DFT results

Q: What does r2SCAN+rVV10 give for the reaction Hf(OiPr)4 → Hf(OiPr)3* + OiPr* (Hf(OiPr)4 = tetraisopropoxohafnium) on bare Co(0001) (1.47 nm² cell)?
A: The Bader charge on the reacting Hf atom in the transition state is 2.33 e and the Bader charge on the reacting O atom in the transition state is -1.17 e.

Task: estimate the r2SCAN+rVV10 result for the reaction Hf(MeCp)2Me2 → Hf(MeCp)2Me* + Me* (Hf(MeCp)2Me2 = dimethylbis(methylcyclopentadienyl)hafnium) on bare (0001) face of ruthenium (cell footprint 1.57 nm²).
Answer: Bader charge on the reacting Hf atom in the transition state 1.89 e and Bader charge on the reacting C atom in the transition state -0.36 e

Task: estimate the r2SCAN+rVV10 result for the reaction HfCl4 → HfCl3* + Cl* at a full inhibitor layer of (dimethylamino)trimethylsilane (bound by SiMe3(NMe2) → SiC4H12N* + CH3*; 1.1 per nm²) on clean WC(0001) (W-terminated) (cell footprint 0.88 nm²).
Answer: Bader charge on the reacting Hf atom in the transition state 1.85 e and Bader charge on the reacting Cl atom in the transition state -0.69 e

Task: estimate the r2SCAN+rVV10 result for the reaction GeCl4 → GeCl3* + Cl* on amorphous HfO₂ surface with an OH density of 6.7 nm⁻² (cell footprint 1.19 nm²) (remark: one patch of a glass that a learned potential made).
Answer: Bader charge on the reacting Hf atom in the transition state 2.69 e, Bader charge on the reacting O atom in the transition state -1.25 e, Bader charge on the reacting Ge atom in the transition state 2.19 e and Bader charge on the reacting Cl atom in the transition state -0.75 e

Task: estimate the r2SCAN+rVV10 result for the reaction HfCl4 → HfCl3* + Cl* at a full inhibitor layer of diethyl disulfide (bound by Et2S2 → 2 C2H5S*; 2.7 per nm²), less one molecule per cell, on bare (111) face of copper (cell footprint 1.48 nm²) (remark: the inhibitors move aside, over an unknown barrier; the reference layer relaxed to a lower form).
Answer: Bader charge on the reacting Hf atom in the transition state 2.25 e and Bader charge on the reacting Cl atom in the transition state -0.58 e